Computed values

Within PBEsol, Co substituting for Fe in FeNi3B4 (Pm) (1 in 4) is found to have a substitution energy of 0.11 eV.
Within PBE+D3(BJ), a nanosheet of rhombohedral NbBiC₂ (R3m) (number of layers: 1) (remark: doubtful) is found to have an ionization potential (IP) of 5.76 eV.